Calculated properties

| formula | space group | method | electronic density of states near the Fermi level (within about 0.4 eV) [states/eV per atom] | highest zone-center phonon frequency of the computed cell [cm-1] |
|---|---|---|---|---|
| V2Te | P4/nmm | r2SCAN+D3(BJ) | 0.761 | 315.2 |